Simulation summary

At the r2SCAN level, the (10-12) surface of CaYGa4 in P6/mmm shows a work function of 3.93 eV.

According to r2SCAN, a (331)-oriented surface of Hf₂MnIr in Fm-3m, no. 225 (without spin polarization) has a work function of 3.96 eV.

According to PBEsol, a (331)-oriented surface of MgZrRh₂ in Fm-3m, no. 225 has a work function of 4.02 eV.

At the r2SCAN level, the (100) surface of ZrGa2Al in I4/mmm shows a work function of 4.05 eV.

According to r2SCAN, a (0001)-oriented surface of Tl₂Hf₇N₆ in R-3m, no. 166 has a work function of 4.18 eV.

At the r2SCAN level, a (01-13)-oriented surface of Pt₂In₃ in P-3m1, no. 164 shows a work function of 4.21 eV.

At the r2SCAN level, a (10-12)-oriented surface of InHf₃N₂ in P6₃/mmc, no. 194 shows a work function of 3.48 eV.

At the r2SCAN level, the (02-21) surface of Ti7C6 in R-3 shows a work function of 3.03 eV.

At the r2SCAN level, a (11-24)-oriented surface of YRh₃ in P6₃/mmc, no. 194 shows a work function of 4.09 eV.

According to r2SCAN, a (10-12)-oriented surface of NaSr₃Mn₄O₁₂ in P-3m1, no. 164 has a work function of 5.83 eV.

According to r2SCAN+rVV10, a (11-20)-oriented surface of HgGeTe in P3m1, no. 156 has a work function of 4.55 eV.

At the r2SCAN level, a (0001)-oriented surface of Ca₃Ag₂Al₇ in R-3m, no. 166 shows a work function of 2.93 eV.

According to r2SCAN, a (110)-oriented surface of NbGa₂Al in I-4m2, no. 119 has a work function of 3.99 eV.

At the r2SCAN level, a (010)-oriented surface of PtAlO₄ in Cmmm, no. 65 shows a work function of 7.26 eV.

At the PBEsol level, a (211)-oriented surface of Ti₆InGa in Pm-3, no. 200 shows a work function of 3.93 eV.

According to r2SCAN, a (0001)-oriented surface of TaVAuC in P-3m1, no. 164 has a work function of 4.59 eV.

According to r2SCAN, a (101)-oriented surface of Pd₂Cu in Immm, no. 71 has a work function of 5.13 eV.

At the r2SCAN level, the (10-12) surface of MgIr2 in P63/mmc shows a work function of 4.53 eV.

According to r2SCAN, a (201)-oriented surface of ScNiAl in Pnma, no. 62 (without spin polarization) has a work function of 3.77 eV.

According to r2SCAN, the (210) surface of Ni2PtGa3 in P212121 (no spin) has a work function of 4.75 eV.

At the r2SCAN level, the (111) surface of Sc2W5B7 in Cmcm shows a work function of 4.34 eV.

According to r2SCAN, a (103)-oriented surface of FeRh₂Zn in P4/mmm, no. 123 has a work function of 4.41 eV.

According to r2SCAN, a (10-2)-oriented surface of Pd₂AlGe in P2₁, no. 4 has a work function of 4.63 eV.

At the PBEsol level, a (110)-oriented surface of W₄Ir₄In₃Ga in P-43m, no. 215 shows a work function of 4.06 eV.

According to r2SCAN, a (111)-oriented surface of Ni₃Pd₄ in C2/m, no. 12 has a work function of 4.65 eV.

At the r2SCAN level, a (102)-oriented surface of Na₂Ta₅N₈ in P2/m, no. 10 shows a work function of 2.63 eV.

At the r2SCAN level, a (0001)-oriented surface of Ca₃Ni₃Au₂ in R-3m, no. 166 (without spin polarization) shows a work function of 3.07 eV.

At the r2SCAN+rVV10 level, a (010)-oriented surface of Y₃Ru₂In in Cmcm, no. 63 shows a work function of 3.87 eV.

At the r2SCAN level, a (10-11)-oriented surface of Pr₃Sm₂Ge₃ in P6₃/mcm, no. 193 shows a work function of 2.95 eV.

At the r2SCAN level, a (101)-oriented surface of BaMg₄Ga in Pmma, no. 51 shows a work function of 2.94 eV.

At the r2SCAN level, the (112) surface of MgRhGa2 in Cmcm shows a work function of 4.14 eV.

At the r2SCAN+rVV10 level, the (0001) surface of Hf2CI2 in P-3c1 shows a work function of 3.45 eV.